| formula | space group | method | electrical resistivity at 300 K [uOhm cm] |
|---|---|---|---|
| Rh<sub>4</sub>TiMg<sub>3</sub> | P4/mmm | PBEsol | 6.6 |